formula & symmetry & system & functional & remark & result \\
\hline
(11-20) Ba$_{2}$PtSi surface & R3m & 6.5 Å thick film & r2SCAN+SOC & doubtful: it includes the strain energy of another functional's geometry & surface energy 0.6 J/m2 \\
potassium manganese trifluoride (KMnF$_{3}$) & - & thin (100)-oriented layer, approximately 9 Å thick & LDA & not the ground state & electron affinity 2.8 eV \\